DFT results

HF assisted by trifluoroacetic acid at T = 175 °C and P = 3000 Pa
functional: B3LYP-D3(BJ)
remark: the pressure is the additive's, beside 1,000 Pa of HF
helper TS energy on nitride: -0.45 eV
saddle point energy for additive-assisted oxide etching: 0.26 eV